When Ga1 Se1 Te1 Tl1 (space group Ima2) is calculated with PBE0 (remark: doubtful: it includes the strain energy of another functional's geometry), the formation energy referenced to the I4/mcm phases of TlGaTe2 and TlGaSe2 is 11.05 meV/atom.